Calculated properties

| crystal | space group | system | functional | result |
|---|---|---|---|---|
| orthorhombic RhNiAgIn₃ | Amm2 | - | DFT (PBEsol) | formation energy -0.2 eV/atom |
| orthorhombic Al₄CO₄ | Cmc2₁ | [010], [100] shear strain component = +4.5% | LAK | median energy of the optical transitions 10.07 eV |
| monoclinic C₈H₈N₂O₂ | C2/c | under an applied pressure of 3 GPa | r2SCAN+rVV10 | mean electron effective mass 1.59 m_e |
| orthorhombic NiPtGe₄ | P2₁2₁2 | - | DFT (PBEsol) | elastic Debye temperature 317.0 K |